DFT results

chalcopyrite zinc germanium phosphide [#122], neutral germanium vacancy, 32-atom cell, from the pure elements | vdW-DF (remark: doubtful: it includes the strain energy of another functional's geometry) | formation energy E_f: 3.48 eV
Y3Au2 [#127], neutral gold vacancy, 30-atom cell, Au-rich | PBEsol | formation energy E_f: 2.48 eV
GeSiO4 [P-421m], neutral Si vacancy, 24-atom cell, from the pure elements | PBE (remark: doubtful: it includes the strain energy of another functional's geometry) | formation energy E_f: 13.33 eV
RuRhAl2 [P4/mmm], neutral Rh-on-Ru antisite, 32-atom cell, from the pure elements | MACE-MPA-0 (machine-learned potential) | formation energy E_f: -0.86 eV
211 MAX phase Zr2AlC, neutral aluminum vacancy, 32-atom cell, from the pure elements | r2SCAN | formation energy E_f: 2.54 eV
face-centered cubic gold, neutral vacancy, 27-atom cell, from the pure elements | PBE (remark: doubtful: it includes the strain energy of another functional's geometry) | formation energy E_f: 0.53 eV [measured: Au (Fm-3m): vacancy formation energy = 0.97 eV (mean of at least ten determinations)]
Pd [Fm-3m], neutral H interstitial, 27-atom cell, from the pure elements | PBE | formation energy E_f: -0.12 eV
ZrPtSi2 [#51], neutral zirconium antisite on the platinum site, 32-atom cell, from the pure elements | PET-OMat-S (machine-learned potential) | formation energy E_f: 0.72 eV
ordered Mg0.5Cd0.5Se0.25Te0.75 [#47], neutral cadmium antisite on the magnesium site, 32-atom cell, from the pure elements | PBE (remark: doubtful: it includes the strain energy of another functional's geometry) | formation energy E_f: 1.20 eV
vacancy-ordered double perovskite Rb2WCl6 [#225], neutral tungsten vacancy, 36-atom cell, from the pure elements | SevenNet-0 (machine-learned potential) | formation energy E_f: 4.09 eV
ordered Sn0.125Si0.375Ge0.5 [#38], neutral silicon antisite on the tin site, under -2% of biaxial strain in the (001) plane, 32-atom cell, from the pure elements | PBEsol (remark: doubtful: it includes the strain energy of another functional's geometry) | formation energy E_f: -0.29 eV
TaWS2Se2 [#156], neutral tantalum antisite on the tungsten site, 24-atom cell, from the pure elements | r2SCAN (remark: doubtful: it includes the strain energy of another functional's geometry) | formation energy E_f: -0.95 eV
Si6GeC5 [#157], neutral silicon vacancy (site 1 of 3), 36-atom cell, from the pure elements | PBEsol (remark: doubtful: it includes the strain energy of another functional's geometry) | formation energy E_f: 2.85 eV
orthorhombic Ba2SiO4 [Pnma], neutral O vacancy (site 1 of 3), 28-atom cell, from the pure elements | MACE-MPA-0 (machine-learned potential) | formation energy E_f: 5.73 eV
SnGe2SeTe2 [P3m1], neutral Te vacancy (6-fold site), 24-atom cell, from the pure elements | PET-MAD-S 1.6 (machine-learned potential) | formation energy E_f: 1.65 eV
ScInAl2O6 [R3], neutral Al-on-Sc antisite, 40-atom cell, from the pure elements | SevenNet-0 (machine-learned potential) | formation energy E_f: 1.70 eV